Simulation summary

orthorhombic YFeO3, (001)-oriented surface, film 7.7 angstroms in thickness | HSE06 (remark: doubtful: the run may have ended in a false, metastable or unconverged electronic or spin state) | electron affinity (EA): 3.09 eV
ZrSnSe4 (P2/c), sheet, 1 layer | rev-vdW-DF2 | electron affinity (EA): 5.66 eV
Ca2CrN3 (P-1, #2), (100)-oriented surface, film 14.1 angstroms in thickness | HSE06 | electron affinity (EA): 1.26 eV
YTaN2O (Pmc21, #26), (110)-oriented surface, film 9.0 angstroms in thickness | mBEEF | electron affinity (EA): 2.66 eV
Tl2Se5, (010) surface slab, approximately 12 Å thick, with Te on the outermost Se sites | PBEsol | electron affinity (EA): 4.41 eV
columbite TiO2, (110)-oriented surface, film 10.5 angstroms in thickness | PBEsol | electron affinity (EA): 4.69 eV; vs expt.: TiO2 (phase not stated): electron affinity 4.8 eV (single crystal, (110) face, derived from measured work function minus bulk Fermi level depth, UPS and conductivity)
Pb5S2SeTe2 (Imm2), (010) surface, 6.2 Å film | PBEsol | electron affinity (EA): 3.22 eV
HfH2Se2 (C2/m, #12), (110)-oriented surface, film 13.2 angstroms in thickness | LDA | electron affinity (EA): 5.40 eV